Calculated properties

We ran r²SCAN+rVV10 on ordered HfSe1.5S1.5 in Pm and found that its m*e (∥ layers) is 0.35 m0, its me* (DOS) is 1.4 m0, its conduction band effective density of states Nc at 300 K is 4.4e+19 per cm³, its E_CB2 − E_CB1 is 0.36 eV, its hole effective mass mh* is 0.50 m0 and its mh* (∥ layers) is 0.35 m0.
We ran r²SCAN+rVV10 on C12H14CaN2O8 in C2/m and found that its m*e (∥ layers) is 10 m0, its me* (DOS) is 9.5 m0, its conduction band effective density of states Nc at 300 K is 7.4e+20 per cm³, its E_CB2 − E_CB1 is 0.11 eV, its hole effective mass mh* is 1.9 m0 and its mh* (∥ layers) is 1.4 m0.
We ran r²SCAN+rVV10 on BaSr2I6 in C2/m and found that its m*e (∥ layers) is 0.65 m0, its me* (DOS) is 0.86 m0, its conduction band effective density of states Nc at 300 K is 2e+19 per cm³, its E_CB2 − E_CB1 is 0.42 eV, its hole effective mass mh* is 0.99 m0 and its mh* (∥ layers) is 1.6 m0.
When BiCrSe3 in P21/m is calculated with r²SCAN+rVV10, the m*e (∥ layers) is 0.45 m0, the me* (DOS) is 0.65 m0, the conduction band effective density of states Nc at 300 K is 1.3e+19 per cm³, the energy of the next same-spin conduction band above the lowest conduction band is 0.11 eV, the energy of the opposite-spin conduction band minimum above the CBM is 0.88 eV and the hole effective mass mh* is 0.57 m0.
When CuBrCl4 in C2/c is calculated with r²SCAN+rVV10, the m*e (∥ layers) is 6.2 m0, the me* (DOS) is 7.3 m0, the conduction band effective density of states Nc at 300 K is 5e+20 per cm³, the energy of the next same-spin conduction band above the lowest conduction band is 0.00 eV, the hole effective mass mh* is 4.2 m0 and the mh* (∥ layers) is 3.1 m0.
When SiSe2 in P2_1/c is calculated with r²SCAN+rVV10, the m*e (∥ layers) is 0.79 m0, the me* (DOS) is 1.0 m0, the conduction band effective density of states Nc at 300 K is 2.6e+19 per cm³, the E_CB2 − E_CB1 is 0.15 eV, the hole effective mass mh* is 1.6 m0 and the mh* (∥ layers) is 1.3 m0.
We ran r²SCAN+rVV10 on Re3Se4Cl in P-1 and found that its m*e (∥ layers) is 1.4 m0, its me* (DOS) is 1.9 m0, its conduction band effective density of states Nc at 300 K is 6.8e+19 per cm³, its E_CB2 − E_CB1 is 0.35 eV, its hole effective mass mh* is 0.98 m0 and its mh* (∥ layers) is 0.99 m0.
We ran r²SCAN+rVV10 on NaInSn2F8 in P2/m and found that its m*e (∥ layers) is 0.75 m0, its me* (DOS) is 0.64 m0, its conduction band effective density of states Nc at 300 K is 1.3e+19 per cm³, its E_CB2 − E_CB1 is 0.86 eV, its hole effective mass mh* is 5.5 m0 and its mh* (∥ layers) is 4.2 m0.
We ran r²SCAN+U+rVV10 on Fe3Sb2O4Br4 in Cmce and found that its m*e (∥ layers) is 0.81 m0, its me* (DOS) is 2.4 m0, its conduction band effective density of states Nc at 300 K is 9.2e+19 per cm³, its energy of the next same-spin conduction band above the lowest conduction band is 0.05 eV, its hole effective mass mh* is 42 m0 and its mh* (∥ layers) is 36 m0.
We ran r²SCAN+rVV10 on C8H20Cu3N2O14P4 in P-1 and found that its m*e (∥ layers) is 7.2 m0, its me* (DOS) is 8.5 m0, its conduction band effective density of states Nc at 300 K is 6.2e+20 per cm³, its energy of the next same-spin conduction band above the lowest conduction band is 0.01 eV, its energy of the opposite-spin conduction band minimum above the CBM is 0.12 eV and its hole effective mass mh* is 9.4 m0.
We ran r²SCAN+rVV10 on MgAsS2Br in C2/m and found that its m*e (∥ layers) is 0.32 m0, its me* (DOS) is 1.6 m0, its conduction band effective density of states Nc at 300 K is 4.9e+19 per cm³, its E_CB2 − E_CB1 is 0.71 eV, its hole effective mass mh* is 1.7 m0 and its mh* (∥ layers) is 1.9 m0.
When AsO2 in Pnma is calculated with r²SCAN+rVV10, the m*e (∥ layers) is 0.79 m0, the me* (DOS) is 2.1 m0, the conduction band effective density of states Nc at 300 K is 7.5e+19 per cm³, the E_CB2 − E_CB1 is 0.00 eV, the hole effective mass mh* is 3.7 m0 and the mh* (∥ layers) is 5.5 m0.
When GaSeCl in Pmn2_1 is calculated with r²SCAN+rVV10, the m*e (∥ layers) is 0.30 m0, the me* (DOS) is 0.37 m0, the conduction band effective density of states Nc at 300 K is 5.7e+18 per cm³, the E_CB2 − E_CB1 is 0.48 eV, the hole effective mass mh* is 1.5 m0 and the mh* (∥ layers) is 2.2 m0.
We ran r²SCAN+rVV10 on C20H12CuN2O4 in C2/c and found that its m*e (∥ layers) is 9.6 m0, its me* (DOS) is 5.1 m0, its conduction band effective density of states Nc at 300 K is 2.9e+20 per cm³, its energy of the next same-spin conduction band above the lowest conduction band is 0.00 eV, its energy of the opposite-spin conduction band minimum above the CBM is 0.28 eV and its hole density-of-states effective mass is 11 m0.
We ran r²SCAN+rVV10 on GePTe in Pnna and found that its m*e (∥ layers) is 0.85 m0, its me* (DOS) is 0.91 m0, its conduction band effective density of states Nc at 300 K is 2.2e+19 per cm³, its E_CB2 − E_CB1 is 0.15 eV, its hole effective mass mh* is 1.4 m0 and its mh* (∥ layers) is 1.2 m0.
When AgGaP2S6 in Pbca is calculated with r²SCAN+rVV10, the m*e (∥ layers) is 0.58 m0, the me* (DOS) is 0.63 m0, the conduction band effective density of states Nc at 300 K is 1.3e+19 per cm³, the E_CB2 − E_CB1 is 0.04 eV, the hole effective mass mh* is 6.4 m0 and the mh* (∥ layers) is 4.8 m0.
We ran r²SCAN+rVV10 on SiH2SeS in P1 and found that its m*e (∥ layers) is 0.28 m0, its me* (DOS) is 1.0 m0, its conduction band effective density of states Nc at 300 K is 2.7e+19 per cm³, its E_CB2 − E_CB1 is 0.54 eV, its hole effective mass mh* is 0.66 m0 and its mh* (∥ layers) is 0.44 m0.
We ran r²SCAN+rVV10 on ScNpCl6 in C2/m and found that its m*e (∥ layers) is 1.8 m0, its me* (DOS) is 2.0 m0, its conduction band effective density of states Nc at 300 K is 6.8e+19 per cm³, its energy of the next same-spin conduction band above the lowest conduction band is 0.06 eV, its energy of the opposite-spin conduction band minimum above the CBM is 0.16 eV and its hole effective mass mh* is 7.0 m0.
When ordered InTe0.75Se0.25 in Pmn2_1 is calculated with r²SCAN+rVV10, the m*e (∥ layers) is 0.38 m0, the me* (DOS) is 0.56 m0, the conduction band effective density of states Nc at 300 K is 1e+19 per cm³, the E_CB2 − E_CB1 is 0.49 eV, the hole effective mass mh* is 0.39 m0 and the mh* (∥ layers) is 0.44 m0.
We ran r²SCAN+rVV10 on Tl2AgCuS2 in Ibam and found that its m*e (∥ layers) is 0.18 m0, its me* (DOS) is 0.61 m0, its conduction band effective density of states Nc at 300 K is 1.2e+19 per cm³, its E_CB2 − E_CB1 is 0.68 eV, its hole effective mass mh* is 0.77 m0 and its mh* (∥ layers) is 0.55 m0.
We ran r²SCAN+rVV10 on PbTcO4F in C2/m and found that its m*e (∥ layers) is 3.4 m0, its me* (DOS) is 2.6 m0, its conduction band effective density of states Nc at 300 K is 1.1e+20 per cm³, its E_CB2 − E_CB1 is 0.25 eV, its hole effective mass mh* is 1.4 m0 and its mh* (∥ layers) is 1.3 m0.
When CeS3 in P2_1/m is calculated with r²SCAN+rVV10, the m*e (∥ layers) is 12 m0, the me* (DOS) is 27 m0, the conduction band effective density of states Nc at 300 K is 3.4e+21 per cm³, the E_CB2 − E_CB1 is 0.00 eV, the hole effective mass mh* is 2.3 m0 and the mh* (∥ layers) is 1.6 m0.
We ran r²SCAN+rVV10 on CaSnS2 in P21/m and found that its m*e (∥ layers) is 0.17 m0, its me* (DOS) is 0.25 m0, its conduction band effective density of states Nc at 300 K is 3e+18 per cm³, its E_CB2 − E_CB1 is 0.70 eV, its hole effective mass mh* is 0.17 m0 and its mh* (∥ layers) is 0.12 m0.
When Sb4O2S3 in P-1 is calculated with r²SCAN+rVV10, the m*e (∥ layers) is 0.67 m0, the me* (DOS) is 0.90 m0, the conduction band effective density of states Nc at 300 K is 2.1e+19 per cm³, the E_CB2 − E_CB1 is 0.77 eV, the hole effective mass mh* is 1.0 m0 and the mh* (∥ layers) is 0.98 m0.
We ran r²SCAN+rVV10 on InTeF in P21/m and found that its m*e (∥ layers) is 0.36 m0, its me* (DOS) is 0.65 m0, its conduction band effective density of states Nc at 300 K is 1.3e+19 per cm³, its E_CB2 − E_CB1 is 0.82 eV, its hole effective mass mh* is 0.38 m0 and its mh* (∥ layers) is 0.28 m0.
When LiTl2CuS2 in Ibam is calculated with r²SCAN+rVV10, the m*e (∥ layers) is 0.30 m0, the me* (DOS) is 0.64 m0, the conduction band effective density of states Nc at 300 K is 1.3e+19 per cm³, the E_CB2 − E_CB1 is 0.67 eV, the hole effective mass mh* is 0.67 m0 and the mh* (∥ layers) is 0.58 m0.
We ran r²SCAN+rVV10 on BiRhCl6 in C2 and found that its m*e (∥ layers) is 2.8 m0, its me* (DOS) is 2.3 m0, its conduction band effective density of states Nc at 300 K is 8.8e+19 per cm³, its E_CB2 − E_CB1 is 0.21 eV, its hole effective mass mh* is 3.1 m0 and its mh* (∥ layers) is 3.7 m0.
We ran r²SCAN+rVV10 on C5H9LiO2 in P2_1/c and found that its m*e (∥ layers) is 2.9 m0, its me* (DOS) is 4.1 m0, its conduction band effective density of states Nc at 300 K is 2.1e+20 per cm³, its E_CB2 − E_CB1 is 0.07 eV, its hole effective mass mh* is 33 m0 and its mh* (∥ layers) is 22 m0.
When GeSe in Cmcm is calculated with r²SCAN+rVV10, the m*e (∥ layers) is 1.4 m0, the me* (DOS) is 0.90 m0, the conduction band effective density of states Nc at 300 K is 2.1e+19 per cm³, the E_CB2 − E_CB1 is 0.96 eV, the hole effective mass mh* is 0.12 m0 and the mh* (∥ layers) is 0.086 m0.
We ran r²SCAN+rVV10 on CrPSeS3 in C2/m and found that its m*e (∥ layers) is 0.59 m0, its me* (DOS) is 1.3 m0, its conduction band effective density of states Nc at 300 K is 3.7e+19 per cm³, its energy of the next same-spin conduction band above the lowest conduction band is 0.28 eV, its hole effective mass mh* is 3.5 m0 and its mh* (∥ layers) is 2.7 m0.
We ran r²SCAN+rVV10 on LiPaI4 in C2/m and found that its m*e (∥ layers) is 1.0 m0, its me* (DOS) is 2.0 m0, its conduction band effective density of states Nc at 300 K is 7.1e+19 per cm³, its energy of the next same-spin conduction band above the lowest conduction band is 0.12 eV, its energy of the opposite-spin conduction band minimum above the CBM is 0.22 eV and its hole effective mass mh* is 4.3 m0.
We ran r²SCAN+rVV10 on CaV2O2F8 in C2/m and found that its m*e (∥ layers) is 10 m0, its me* (DOS) is 15 m0, its conduction band effective density of states Nc at 300 K is 1.4e+21 per cm³, its E_CB2 − E_CB1 is 0.00 eV, its hole effective mass mh* is 4.3 m0 and its mh* (∥ layers) is 3.8 m0.